Task: estimate the DFT-PBEsol result for monoclinic CaPd3Si6Sr2 (space group C2/m, no. 12) (remark: without LO-TO splitting).
Answer: top optical phonon 340 cm-1